r2SCAN+rVV10 predicts that Pnma IrSi(011) on Ima2 Ca2Ga2O5(010) (remark: this method failed a lab check: work of separation) has an interfacial work of separation of 2.00 J/m2.

r2SCAN+rVV10 gives the Fm-3m TaC(100)/P42/mnm SnO2(100) interface (remark: this method failed a lab check: work of separation) an interfacial work of separation of 1.86 J/m2.